Simulation summary

1. reaction Ru(C2H5)Cp(CO)2* → Ru(C2H4)Cp(CO)2* + H* on Ru(0001) precovered with 10.1 O per nm², 1.59 nm² of surface per periodic cell: rev-vdW-DF2 (remark: this method missed its lab check on clean surfaces' barriers) activation barrier from the adsorbed reactant 0.71 eV